## RhCu7 (space group Fm-3m), biaxial ε∥ = +1%, (001) plane
PET-MAD-S 1.6 (machine-learned potential) results
strain energy Es: 1.047 meV per atom
average of the two in-plane principal stresses (tension taken as positive): 1.352 GPa

## Co7Sn (space group Fm-3m), +1.6% uniaxial deformation along [110]
LAK results
calculated VBM–CBM gap: 0.00 eV